interstitial boron impurity at the [001]-axis Σ5 (210) symmetric tilt boundary in Cu3Au-type Al3Sc, solute coverage of 2.68 nm⁻² | r2SCAN + Landauer transport (remark: this method missed its lab check on pure metals' clean boundaries; the solute changed the boundary's structure; may not be converged) | specific resistance added to the clean boundary's: 0.44 fΩ m² | specific resistance: 1.97 fΩ m² | mean electron reflection probability: 53.2 % | Landauer conductance per area: 0.2696 ×10¹⁵ S/m²
cubic indium arsenide (InAs) (F-43m), 1/2[1-10](111) slip, shuffle-set slip, ε_zz = +3% (z along the slip-plane normal), with the work term for the corresponding constant stress | HSE06 on r2SCAN geometries (remark: not checked against measurements; the cell has little or no gap) | unstable stacking fault energy (also relaxed sideways): 859 mJ/m²
gallium antimonide-I, C interstitial defect (C_{i}) | DD-RSH-CAM (remark: a lower state may be missing; this method missed its lab check) | lowest stable charge: -1 e
C4H6O4(aq) ⇌ H⁺(aq) + C4H5O4⁻(aq), ligand, in any protonation state: succinate | PBE0-D3(BJ)/SMD//B3LYP-D4 with 12 explicit outer waters (remark: the method's mean absolute error on like measurements is 1.6 log units) | pKa at 25 °C: 4.1